First-principles data

amorphous ZrO2 on amorphous Al2O3, Al atom (bonded to 4 O at 1.71 to 1.72 Å; 2.2 Å from the defect's centre; 1.5 Å into the amorphous Al2O3 from the interface) at an O vacancy (charge +2; 2.0 Å into the amorphous Al2O3 from the interface) in a stack by PBEsol ΔSCF on HSE06 geometries (remark: atoms' shifts narrowly missed their lab check; one small model of the interface; includes a wider rearrangement of the stack; the frozen core made Al's shifts 12% off in test molecules) → E<sub>B</sub> − ⟨E<sub>B</sub>⟩ for Al 2p (average taken inside the amorphous Al<sub>2</sub>O<sub>3</sub> without the defect) -0.21 eV, ΔE<sub>init</sub>(Al 2p) relative to the mean binding energy inside defect-free a-Al<sub>2</sub>O<sub>3</sub> -0.04 eV, core-hole relaxation contribution to the Al 2p chemical shift vs. the defect-free a-Al<sub>2</sub>O<sub>3</sub> interior average -0.17 eV
quartz (O<sub>2</sub>Si) [P3<sub>2</sub>21, #154], sulfur substitutional on oxygen adjacent to a nitrogen substitutional on oxygen, charge 0, spin 1/2, about C1 symmetry, nucleus: Si with 2 O at 1.61 to 1.62 Å, 1 N at 1.68 Å and 1 S at 2.09 Å, 1.68 Å from the atom with the most spin by hybrid DFT (HSE06) (remark: the isotropic part lacks core polarization) → ²⁹Si A-tensor principal component of least magnitude 34.2 MHz, ²⁹Si principal hyperfine coupling constant (intermediate in magnitude) 36.4 MHz, largest-magnitude principal component of A(²⁹Si) 37.7 MHz
tetragonal SrTiO3 [I4/mcm], Cr on Ti's site, charge +1, spin 1/2, about C1 symmetry by r2SCAN on HSE06 geometries (remark: some of the distortion may be the host's own) → combined contribution of all chromium atoms to the net spin magnetisation 1.01 electrons, combined contribution of all oxygen atoms to the net spin magnetisation -0.03 electrons, combined contribution of all strontium atoms to the net spin magnetisation 0.00 electrons, combined contribution of all titanium atoms to the net spin magnetisation 0.02 electrons
β-Si3N4(0001) with 6.0 NH2 and 6.0 NH per nm², Si atom (in Cl4H3N2Si2; bonded to 3 Cl and Si) of the adsorbed product of the step N-Si(SiCl3)Cl2* + N2H4 → N-Si(SiCl3)Cl(NHNH2)* + HCl (earlier: Si2Cl6 binds at N-H and loses Cl as HCl; SiCl3 = trichlorosilyl), coverage 0.67 per nm² by r2SCAN on r2SCAN+rVV10 geometries (remark: the product may have lower forms) → ground-state QTAIM charge of Si 1.74 e, Q<sub>Bader</sub> of Si (final state, incl. core-hole charge) 1.31 e, increase in the adsorbate's Bader electron population with the core hole (an overestimate of the charge transfer) 0.13
the reactant complex of the gas-phase protolysis RhCl(PF3)2 + CH3CH(CH3)OH → Rh(CH3CH(CH3)O)(PF3)2 + HCl, singlet by r2SCAN-D4//ωB97X-D3(BJ) (remark: not checked against measurements) → ΔH(298 K) relative to separated reactants -122.9 kJ mol⁻¹
diffusion of the pair of substitutional P and a vacancy on Si sites along the coincidence interface of tetragonal MoSi2(110) with Ti-terminated TiN(111), matched at 4:9 surface cells, rotated by 0.1°, TiN strained by 0.9% and 0.6% by RPBE (remark: the same calculation in r2SCAN missed its lab check; an idealized interface) → ΔE<sub>seg</sub> (reference: same defect in bulk MoSi<sub>2</sub>, negative = segregation favored) -1.35 eV
polar o-ZrO<sub>2</sub> with 6.25% of the cations replaced by Ga and 1.56% of the O sites left vacant as compensation, (111) film at +1% biaxial strain, one quasi-random Zr30Ga2O63 cell, uniform polarization reversal with oxygen crossing the cation planes, through Pbcm by r2SCAN+rVV10 (remark: this method missed its lab check; real films switch at far lower fields) → forward-switching intrinsic E<sub>c</sub>, from the steepest gradient of the energy–polarization path 14.5 MV/cm, ideal coercive field from the steepest point of the switching energy profile, backward 13.8 MV/cm
association complex formed by GaH<sub>2</sub>(CH<sub>3</sub>) and BH<sub>3</sub> in the gas phase before they exchange ligands to yield GaH<sub>3</sub> and BH<sub>2</sub>CH<sub>3</sub>, singlet by PBE0-D3(BJ)//ωB97X-D3(BJ) (remark: not checked against measurements) → ΔH(298 K) relative to separated reactants -160.7 kJ mol⁻¹
amorphous Ga2O3, O atom (bonded to 3 Ga at 1.84 to 2.06 Å), defect-free, quenched sample 7 by r2SCAN with semicore states (remark: such values missed their lab check; a learned potential made the glass) → oxygen-17 quadrupolar coupling C_Q 5.13 MHz
HfO<sub>2</sub> (amorphous, OH coverage 6.7 nm⁻²), reaction O-ZrCl3* + H2O → O-ZrCl2(OH)* + HCl (co-reactant's ligand exchange; following O-H* + ZrCl4 → O-ZrCl3* + HCl; the grafted Zr is bonded to one O and one OH of the surface), 1.19 nm² cell by RPBE//r2SCAN+rVV10 (remark: not checked against measurements; one patch of a glass that a learned potential made) → reaction energy with reactants and products at infinite separation 0.37 eV, net energy change from isolated reactants to isolated products at the most favorable site examined 0.09 eV, reaction energy ΔE from non-interacting reactants to adsorbed products, desorption not included 0.38 eV, ΔE for desorption of the volatile product -0.01 eV
clean W(110), reaction SiH2* → SiH* + H* (further dissociation; following SiH4 → SiH3* + H* and then SiH3* → SiH2* + H*; the grafted Si is bonded to four W of the surface), 1.13 nm² cell by r2SCAN+rVV10 (remark: not checked against measurements) → E<sub>rxn</sub> -0.44 eV
Cd adatom on free-standing 1L 1H-WS<sub>2</sub> with a WS6 nanopore (one W and all six S bonded to it absent) by rev-vdW-DF2 on r2SCAN+rVV10 geometries (remark: the same calculation in r2SCAN+rVV10 missed its lab check; the empty opening is metastable) → binding strength at the deepest site, measured from the isolated atom (positive if bound) 3.79 eV, energy change from an adatom on the pristine sheet to the most stable site -3.63 eV
Nb(CH<sub>3</sub>)<sub>3</sub>Cl<sub>2</sub>* dissociation into Nb(CH<sub>2</sub>)(CH<sub>3</sub>)<sub>2</sub>Cl<sub>2</sub>* and H* on Si-terminated NbSi<sub>2</sub>(10-12) with 7.8 preadsorbed Cl atoms per nm², 1.53 nm² cell by RPBE//rev-vdW-DF2 (remark: the surface itself rearranges; an adsorbed state may be short-lived; the layer has a lower arrangement that the search missed; the layer rearranges into a higher form than its reference, and a lower one may exist; the reactant is unbound in this method, so this means little) → E<sub>a</sub> from the adsorbed reactant 4.23 eV
gas-phase reaction [ZnMe(OMe)]2 → 2 ZnMe(OMe) by a collision-limit estimate on CCSD(T)//PBE0-D3(BJ) (remark: not checked against measurements) → log10 k<sub>∞</sub> (s⁻¹), upper bound, 200 °C -0.3, log10 k<sub>∞</sub> (s⁻¹), upper bound, 300 °C 3.0, log10 k<sub>∞</sub> (s⁻¹), upper bound, 400 °C 5.3
AlN(10-10), with one OH on each top Al and one H on each top N, band of the bend of OH bonded to Al and Hf (the lower in wavenumber of 2 such; one mode per cell) at the reacting site after the step O-H* + Hf(NMe2)4 → O-Hf(NMe2)3* + HNMe2, 0.9 nm² cell by DFT-PBEsol (remark: not checked against measurements; the product may have lower forms; less sure, as it couples to atoms that were held) → IR intensity per cell with the field normal to the surface 0.4 km/mol
GaAs [F-43m], interstitial Li at the As core of the Lomer edge dislocation, Burgers vector 1/2⟨110⟩, line along ⟨110⟩, glide plane (001), core structure: 5/7 ring, one defect per 16.0 Å of line by DFT (r2SCAN) (remark: this method missed its lab check in Si; may be much too strong, as the cell's other dislocations add to the shear; includes the potential of a charged line, which depends on the cell; the crystal between the cell's cores is strongly sheared) → E<sub>b</sub> to the dislocation (E<sub>b</sub> > 0 attractive), E<sub>F</sub> − E<sub>VBM</sub> = 0.24 eV -0.01 eV, E<sub>b</sub> to the dislocation (E<sub>b</sub> > 0 attractive), E<sub>F</sub> − E<sub>VBM</sub> = 0.37 eV -0.01 eV